Computed values

r2SCAN predicts that the Sc-Zr-Ga compound ScZrGa in P4/nmm has a volume per atom of 20.6 A^3/atom.

PBEsol gives barium titanium oxide (BaTiO₃) in R3̄ a wavenumber of the lowest-lying optical phonon at the Brillouin zone centre (negative if imaginary) of 110.4 cm^-1.